First-principles data

According to LDA, WMoO6 (space group Pm) has a computed E_gap of 1.32 eV.
According to PBE+D3(BJ), CuAlI4 (space group C2/m) has a bulk modulus B of 20 GPa.
At the r²SCAN+rVV10 level, a neutral Sn-on-Se antisite in SnSSe (space group Imma) (24-atom cell, from the pure elements) (remark: doubtful: it includes the strain energy of another functional's geometry) shows a defect formation enthalpy ΔH_f of 1.53 eV.
At the r2SCAN level, Al6P2SbAs3 (space group Cm) shows an average distance from As to its 4 nearest neighbors of 2.465 Å and an average distance from Sb to its 4 nearest neighbors of 2.601 Å.
At the PBE+D3(BJ) level, a sheet of In2GaSe4 (space group P3m1) (1 layer) shows a computed E_gap of 0.00 eV.
According to optB88-vdW, the ε-HfH2(100) surface (3.5 Å film) has an E_surf of 1.88 J/m².
According to PBEsol, a sheet of BaSrHf2Se12 has a mean nearest-neighbour distance of 2.754 Å, a distance between the outermost atomic planes of 8.881 Å, a lattice constant a of 5.485 Å, an average distance from Sr to its 9 nearest neighbors of 3.180 Å and an average distance from Ba to its 9 nearest neighbors of 3.225 Å.
According to PBE, Sr2ZrPbO6 (space group Fm-3m) has an electron effective mass m* of 0.38 m_e.
At the HSE06 level, HfZrO4 (space group P21/m) shows a computed E_g^dir of 6.047 eV.
According to MS2, a Sn_Al center (4-fold site) in InAl3C3 (space group P-6m2) (16.7% Sn) has a DOS within ~0.4 eV of E_F of 0.179 states/eV per atom.
According to r²SCAN+D3(BJ), a sheet of MoSeTe (space group R3m) (1 layer) has an electron effective mass m* of 0.58 m_e.
At the r2SCAN level, the PbZnSSe(10-10) surface (space group P63mc) (10.2 Å film) shows an E_surf of 0.21 J/m².